## freestanding ZrO2 membrane with (111) faces and 5 cation layers, derived from the polar oIII polymorph (Pca2_1), polar c axis, coverage of 1 HF per 46 Å² on each face
r²SCAN+rVV10 results
remark: not checked against measurements; it may have no barrier to the lower form; sensitive to the arrangement of H; only metastable
vacuum level difference between the polar faces (positive minus negative): -1.49 eV
ionization potential change ΔI compared with the bare slab (bulk valence band top to vacuum level, both faces averaged): 0.38 eV